Calculated properties

- InW3Re3S8 in R3: r2SCAN+rVV10 net magnetic moment μ 0.00 μB per atom
- Li2MgHfO4 in P2/c, neutral O vacancy, O-rich: r2SCAN ΔEf 7.15 eV
- ZrSiAs in P4/nmm: r2SCAN bulk modulus K 126 GPa
- GaZn₁₀CuS₁₂ in P3: r2SCANh net magnetic moment μ 0.00 μB per atom
- PbPd₂La in Pmma: r2SCAN formation enthalpy -0.77 eV atom⁻¹
- BaRh2B2 in Fddd: r2SCAN formation enthalpy -0.54 eV atom⁻¹
- Al₂Nb₃C in P4₁32: r2SCAN formation enthalpy -0.56 eV atom⁻¹
- Be2Te3O8 in C2/c: HSE06 calculated band gap 4.62 eV